Within optB88-vdW//r2SCAN+rVV10, (cyclopentadienyl)tris(dimethylamido)hafnium adsorbed on a full inhibitor layer of HCOOH (bound by HCOOH → CHO2* + ½ H2; 6.7 per nm²), less one molecule per cell, on bare Cu(111) (1.48 nm² cell) (remark: not checked against measurements; the inhibitors move aside, over an unknown barrier) is found to have an E_ads of the molecule (negative = bound) of -1.16 eV. the dissociation of adsorbed HCHO into adsorbed CH₂ and O on F-precovered Ir(111) (13.6 F atoms per nm²) (supercell area of 1.03 nm²) was studied in harmonic transition-state theory on r2SCAN+rVV10//rev-vdW-DF2 (remark: the same calculation in rev-vdW-DF2 missed its lab check on clean surfaces' barriers; the barrier may be too high, as the path starts above the reactants' lowest state), where its log10 of the rate constant of the forward reaction in s⁻¹ at 200 °C equals -4.9, its log10 of the rate constant of the forward reaction in s⁻¹ at 300 °C equals -1.9, its log10 of the rate constant of the forward reaction in s⁻¹ at 400 °C equals 0.3 and its base-10 logarithm of the per-site reverse rate constant in s⁻¹ at 300 °C and unit coverages equals 10.7. Within r2SCAN+rVV10 with PBEsol's Born charges and ε∞, anatase TiO₂ with 4 Ti replaced by Ge in a supercell of 8 formula units (P2221, one SQS relaxed to σij = 0, ideal anatase frame with a ≤ b, single domain, 0 K, constant strain) (remark: this method missed its lab check) is found to have a smallest principal component of the static permittivity tensor of 14.3, a middle eigenvalue of the static dielectric tensor of 21.5 and a maximum principal static relative permittivity of 23.6. Within CCSD(T)//ωB97X-D3(BJ), the gas-phase dissociation AsH2(NEt2) → AsH(NEt2) + H (remark: not checked against measurements) is found to have a bond strength (BDE, 0 K) of 2.82 eV. Within one-shot HSE06 on r2SCAN+rVV10 orbitals and geometries, a t-ZrO₂ (112) slab in vacuum (P42/nmc, 8 cation layers) (Miller indices referred to a 3.6 × 3.6 × 5.2 Å cell, 3 HF adsorbed per 37 Å² surface cell on each side) (remark: not checked against measurements; it may have no barrier to the lower form; sensitive to the arrangement of H; only metastable; the k-mesh can miss a band edge) is found to have a χ (bulk CBM, two-surface average) of 2.92 eV. Within PBEsol, the band of the symmetric Si-O stretch of O bonded to C and Si (mixed with the skeletal bend at Si bonded to C and three O; one mode per cell) at the reacting site after the step O-H* + Si(nPr)(OMe)3 → O-Si(nPr)(OMe)2* + MeOH on (101)-oriented alpha-cristobalite SiO₂ with 4.9 Q3 Si-OH surface sites per nm² (1.6 nm² surface cell) (remark: not checked against measurements; the product may have lower forms) is found to have an IIR per cell (E ⊥ surface) of 23 km/mol. Within HSE06+rVV10 on r2SCAN+rVV10 geometries, single Sr atom on freestanding monolayer h-BN with a tetravacancy (one N and its three nearest neighbours missing) (adsorption configuration, supercell of 68 atoms excluding the adatom) is found to have a highest occupied level relative to vacuum on the atom side of -6.21 eV and a LUMO energy referenced to vacuum at the atom-bearing face of -4.85 eV. the gas-phase reaction Nb(OiPr)5 → NbH(OiPr)4 + Me2CO was studied in PBE0-D3(BJ), where its imaginary frequency of the transition state (absolute value) equals 83 cm-1, its internuclear distance of the partially broken C-H bond in the activated complex equals 2.207 Å, its internuclear distance of the partially broken Nb-O bond in the activated complex equals 2.393 Å and its TS Nb-H bond distance (bond being made) equals 1.826 Å.